Simulation summary

Q: What does ωB97M-V/SMD//B3LYP-D4 give for the second transition state in the aqueous cleavage of the Ge-O bond of GeH(GeH3)2-OH (a cluster model of germanium) by OH⁻ (3 further explicit waters, etchant at 1 mol/L, associative path; at this point: Ge-O breaks and H transfer)?
A: The Wiberg bond index of the Ge–O bond to the leaving group is 0.11, the intrinsic atomic orbital partial charge on the central germanium atom is 0.57 e and the partial charge on the leaving oxygen from intrinsic atomic orbital analysis is -0.85 e.

Task: estimate the ωB97M-V/SMD//B3LYP-D4 result for the fourth intermediate in the aqueous cleavage of the Ge-O bond of GeF3-OSi(OH)3 (a cluster model of a silicate of Ge) by OH⁻ (3 further explicit waters, etchant at 1 mol/L, associative path; at this point: adduct).
Answer: Wiberg bond index of the Ge–O bond to the leaving group 0.56, intrinsic atomic orbital partial charge on the central germanium atom 1.77 e and partial charge on the leaving oxygen from intrinsic atomic orbital analysis -1.02 e

Task: estimate the ωB97M-V/SMD//B3LYP-D4 result for the reaction intermediate for cleavage of the Ge–O bond in Ge(SiH3)3-OH (SiGe cluster model) by HCl in aqueous solution (3 further explicit waters, etchant at 1 mol/L, its parts already together, associative path; at this point: adduct).
Answer: Wiberg bond index of the Ge–O bond to the leaving group 0.16, intrinsic atomic orbital partial charge on the central germanium atom 0.14 e, partial charge on the leaving oxygen from intrinsic atomic orbital analysis -0.77 e and Wiberg bond order of the new Ge–Cl bond 0.61

Task: estimate the ωB97M-V/SMD//B3LYP-D4 result for the second transition state in the aqueous cleavage of the Ge-O bond of Ge(OH)3-OSiH3 (a cluster model of SiGe's oxide) by oxalic acid (3 further explicit waters, etchant at 1 mol/L, associative path; at this point: H transfer).
Answer: Wiberg bond index of the Ge–O bond to the leaving group 0.64, intrinsic atomic orbital partial charge on the central germanium atom 1.73 e and partial charge on the leaving oxygen from intrinsic atomic orbital analysis -1.01 e

Q: What does ωB97M-V/SMD//B3LYP-D4 give for the second transition state in the aqueous cleavage of the Ge-O bond of GeF3-OSi(OH)3 (a cluster model of a silicate of Ge) by OH⁻ (3 further explicit waters, etchant at 1 mol/L, associative path; at this point: 2 H transfers)?
A: The Wiberg bond index of the Ge–O bond to the leaving group is 0.74, the intrinsic atomic orbital partial charge on the central germanium atom is 1.88 e and the partial charge on the leaving oxygen from intrinsic atomic orbital analysis is -0.99 e.